Compound	Symmetry	Case	Functional	Result	experiment
hexagonal Hf$_{3}$Al$_{3}$C$_{5}$	#194	-	r²SCAN	V/N 12 Å³/atom	-
monoclinic MgZn$_{5}$O$_{6}$	#8	-	GGA-PBE	V/N 12 Å³/atom	-
trigonal HfTi$_{2}$N$_{3}$	#164	-1% uniaxial strain along [0001]	GGA-PBEsol	DOS near E$_{F}$ (about ±0.2 eV) 0.345 states/eV per atom; E$_{strained}$ − E$_{unstrained}$ 1.206 meV/atom; longitudinal stress in uniaxial tension (+) or compression (−) -3.823 GPa	-
brookite TiO2	Pbca	+1.6% biaxial strain in the (010) plane	PBE0	calculated bandgap 4.5 eV	unstrained TiO2 (brookite, Pbca): band gap = 3.0 eV
trigonal GaAl$_{2}$PAs$_{2}$	#156	-	WC	calculated bandgap 1.0 eV	-
orthorhombic Co$_{2}$Ni$_{5}$	#71	-	MEAM (force field)	V/N 11 Å³/atom	-
orthorhombic Hf$_{3}$CoPd$_{2}$Ge$_{3}$	#38	-	optB88-vdW	DOS near E$_{F}$ (about ±0.2 eV) 0.597 states/eV per atom	-
monoclinic GaAlAs$_{2}$	#8	-0.75% uniaxial strain along [100]	CHGNet 0.3.0 (machine-learned potential)	V/N 24 Å³/atom	-
Th2Zn17-type Sm$_{2}$Fe$_{15}$Si$_{2}$	-	-	GGA-PBE	length of lattice vector a 8.353 Å; lattice constant c 12.57 Å	-
trigonal Pt$_{4}$S$_{3}$Se$_{5}$	#156	-	rev-vdW-DF2	V/N 20 Å³/atom	-
Sb2SeTe2	R3m	+1% uniaxial strain along [11-20]	PBE+D3(BJ)	E$_{strained}$ − E$_{unstrained}$ 0.491 meV/atom; longitudinal stress in uniaxial tension (+) or compression (−) 0.535 GPa	-
orthorhombic WMoN$_{2}$	#25	+4.5% shear strain between [010] and [100]	GGA-PBEsol	calculated bandgap 0.0 eV	-